With r2SCAN+rVV10, we obtain for an inhibitor layer of hexanethiol (bound by HexSH → C6H13S* + ½ H2) on bare TiN(100) surface (1.78 nm² cell, 0.6 molecules per nm²) a work function of 2.95 eV.
With transition-state theory on HSE06-D3(BJ)//r2SCAN+rVV10, we obtain for the reaction O-H* + AlMe2(OiPr) → O-AlMe2* + iPrOH (AlMe2(OiPr) = isopropoxodimethylaluminium) at a full inhibitor layer of bis(dimethylamino)dimethylsilane (bound by SiMe2(NMe2)2 + H* → SiC4H12N* + C2H7N; 1.8 per nm²), less one molecule per cell, on amorphous Al2O3 with 7.2 OH/nm² (1.11 nm² cell, gas at 10 Pa) (remark: not checked against measurements; one patch of a glass that a learned potential made; the slab has a lower form; with estimated vibrations) a log10 of the rate constant of the reaction from the adsorbed state in s⁻¹ (250 °C) of 5.9.
Calculations on a (331)-oriented cubic NiSi2 surface (Fm-3m, no. 225) (outer planes as cut: Ni/Si/Si/Ni at depths of 0.0/0.3/0.9/1.2 Å) with r2SCAN+rVV10//rev-vdW-DF2 (remark: not checked against measurements) yield a work function of 4.78 eV. In the lab, NiSi2 (Fm-3m) shows a work function of 5.03 eV.
With r2SCAN, we obtain for a Ga atom (bonded to 5 O; to 4 O without the defect; 3.85 Å from the defect) at interstitial H (charge +1; as a hydroxyl; nearest metals Ga at 2.3 Å, In at 2.4 Å, Ga at 2.5 Å, Ga at 2.8 Å and In at 3.0 Å) in a-In–Ga–Zn–O with cation ratio In:Ga:Zn = 2:1:1 (remark: such values missed their lab check; a learned potential made the glass) a quadrupole coupling C_Q of ⁷¹Ga of -28.2 MHz and a field-gradient asymmetry η of 0.53.
Calculations on wurtzite AlN with Mg on 25% of the cation sites and Ta on 12.5% of the cation sites ((0001) film at -3% biaxial strain, one quasi-random Al30Mg12Ta6N48 cell) with r2SCAN+rVV10 yield an effective coordination number of Al of 3.9, a mean bond length of Al of 1.874 Å, an effective coordination number of Ta of 3.9, a mean bond length of Ta of 1.933 Å, an effective coordination number of Mg of 3.9 and a mean bond length of Mg of 2.015 Å.
With PBE0-D3(BJ) on r2SCAN+rVV10 geometries, we obtain for the reaction P=O + H2O → P(OH)-OH of one molecule with one P=O bond in BPSG (Si28B6P4O75 model, Si:B:P = 14:3:2) (at one 1.45 Å bond picked as typical, with the attacked P bonded to O at 1.45, O at 1.57, O at 1.57 and O at 1.58 Å, and the double bond's O to P at 1.45 Å, the 1st of 2 such) (remark: the glass is a bond-switching model) a theoretical gap of the cell at Γ (before the molecule comes) of 7.73 eV, a theoretical gap of the cell at Γ (with the molecule beside it, before it reacts) of 7.88 eV, a theoretical gap of the cell at Γ (at the transition state) of 7.18 eV and a theoretical gap of the cell at Γ (in the product) of 7.81 eV.
With r2SCAN+rVV10, we obtain for ZnEt2 adsorbed on bare anatase TiO2(101) (coverage 0.52 per nm², intact) (remark: not checked against measurements) an adsorption energy (negative if bound) of -1.02 eV.
With PBE0-D3(BJ)//ωB97X-D3(BJ), we obtain for the gas-phase dissociative electron attachment e⁻ + GaH2(NEtMe) → GaH2 + NEtMe⁻ (remark: not checked against measurements) a thermochemical threshold energy at 0 K of 2.76 eV.
With PBE0-D3(BJ), we obtain for gaseous Cr(hfac)3 (hfac: hexafluoroacetylacetonato) a dipole moment of 0.01 D, a HOMO energy of -8.20 eV, a theoretical HOMO-LUMO gap of 4.41 eV, a zero-point energy of 538.9 kJ/mol, a standard entropy at 298 K of 940 J/(mol K) and a harmonic wavenumber of the strongest infrared band of 1245 cm-1.
With HSE06, we obtain for O vacancy with added H near the amorphous Al2O3/amorphous In3GaZn2O8 interface (0.4 Å into the amorphous In3GaZn2O8 from interface 1) (remark: one site in one model; one charge is only metastable; the glass itself may hold the carrier; the passivant doesn't stay bonded at the defect; its depth differs with its charge; this method missed its lab check) a transition level above valence band of amorphous In3GaZn2O8 (+3/+1) of 2.74 eV.
Calculations on the gas-phase ion-pair formation e⁻ + TaF4(NHtBu) → TaF3(NHtBu)⁺ + F⁻ + e⁻ with B2GP-PLYP-D3(BJ)//ωB97X-D3(BJ) (remark: not checked against measurements) yield a thermochemical threshold energy at 0 K of 9.01 eV.
With transition-state theory on rev-vdW-DF2//r2SCAN+rVV10, we obtain for the reaction [C6H13S]* + HfCp(NMe2)3 → NMe2* + [C6H13S]Hf(C5H5)(NMe2)2 (HfCp(NMe2)3 = (cyclopentadienyl)tris(dimethylamido)hafnium) at a full inhibitor layer of hexanethiol (bound by HexSH → C6H13S* + ½ H2; 5.7 per nm²) on bare Ru(0001) (1.57 nm² cell, gas at 10 Pa) (remark: not checked against measurements; from a constrained structure, not a true saddle; the final products' energy is unknown; with estimated vibrations) a log10 of the net rate per site in s⁻¹, ignoring competing reactions (150 °C) of -119.6, a log10 of the net rate per site in s⁻¹, ignoring competing reactions (250 °C) of -98.1 and a log10 of the net rate per site in s⁻¹, ignoring competing reactions (350 °C) of -83.4.
Calculations on the gas-phase dissociative electron attachment e⁻ + InHEt2 → InEt2 + H⁻ with B2GP-PLYP-D3(BJ)//ωB97X-D3(BJ) (remark: not checked against measurements) yield a thermochemical threshold energy at 0 K of 2.37 eV.
With ωB97M-V//r2SCAN+rVV10, we obtain for SiBr4 on F-terminated monoclinic HfO2(-111), 18.3 F per nm² (coverage 0.76 per nm², intact) (remark: not checked against measurements; the surface is metastable, as it has a lower form) an adsorption energy (negative if bound) of -0.57 eV.
Calculations on a C atom (in C9H24N3Zr; bonded to 2 H, N and C; C-N 1.45 Å, C-C 1.53 Å; one of 2 alike) of reacted Zr(NEtMe)4 (split into C9H24N3Zr (on O and Si) and C3H8N (on Si)) on dried a-SiO2 slab with a free OH coverage of 1.4 nm⁻² and strained Si exposed at the surface (coverage 0.69 per nm²) with HSE06 ΔSCF on r2SCAN+rVV10 geometries (remark: its lab check passed, but had no case like this; one small patch, and a learned potential made the glass; the surface is metastable, as it has a lower form; other products may be lower) yield a core-level C 1s binding energy (from the vacuum level of the adsorbate-free surface, calibrated to one measured line) of 291.23 eV.
Calculations on Te vacancy (V_Te) in an unsupported 2H-WTe2 monolayer with HSE06 yield a most stable charge with Fermi level in mid gap of 0.00 e, a highest stable charge of 0.00 e and a lowest stable charge of -1 e.